Calculated properties

Ge1 Sc2 Te1 [R-3m, rhombohedral] / r2SCAN meta-GGA / energy of formation: -1.18 eV/atom
Mg5 O3 [Immm, orthorhombic] / r2SCAN meta-GGA / energy of formation: -1.93 eV/atom
O6 Rh1 W1 Y1 [P2_12_12_1, orthorhombic] / r2SCAN meta-GGA / energy of formation: -2.36 eV/atom
Sb1 Se4 Y1 [Cc, monoclinic] / r2SCAN+rVV10 / energy of formation: -1.04 eV/atom
C3 Ta5 [R-3m, rhombohedral] / r2SCAN meta-GGA / energy of formation: -0.70 eV/atom
Mo1 S4 Sb1 [P2_1/c, monoclinic] / r2SCAN+rVV10 / energy of formation: -0.58 eV/atom
Ga2 O5 Pd1 [C2/c, monoclinic] / r2SCAN meta-GGA / energy of formation: -1.45 eV/atom
YRhTiO5 [Pbam] / r2SCAN meta-GGA / energy of formation: -2.78 eV/atom
Mn2Au3Si [P21/m] / r2SCAN meta-GGA / energy of formation: -0.23 eV/atom
As1 C3 Y5 [Cmcm, orthorhombic] / r2SCAN meta-GGA / energy of formation: -0.74 eV/atom
CaZrAs [P4/nmm] / r2SCAN meta-GGA / energy of formation: -1.07 eV/atom
C2 Os1 Re2 W1 [P3m1, trigonal] / r2SCAN meta-GGA / energy of formation: 0.00 eV/atom